Calculated properties

Sr3CaO12 [C2]; r2SCAN; shortest distance from Ca to its first shell of neighbours: 2.362 Å; longest distance from Ca to its first shell of neighbours: 2.417 Å